Calculations on Ba4GeAs [P4/mmm, no. 123] with PBEsol yield a volume of 40 Å³ per atom.
Calculations on RuPdSi2 [P4/mmm] with PBEsol yield a min. optical phonon freq. at Γ (imag. as negative) of 68.70 cm^-1, an ab-plane electron-phonon resistivity at 300 K of 25.23 μΩ-cm, a phonon-limited electrical resistivity ρc at 300 K of 28.23 μΩ-cm, an electron-phonon coupling strength λ of 0.802 and a conduction-electron mean free path at 300 K of 4.991 nm.
With LDA, we obtain for Al2Cu3Ge [R-3m, no. 166] a density of states N(E) averaged over approximately EF ± 0.2 eV of 0.360 states/eV per atom.
Calculations on B3AlP3As [Amm2, no. 38] (at 4.5 GPa) with rSCAN yield a density of states N(E) averaged over approximately EF ± 0.2 eV of 0.021 states/eV per atom.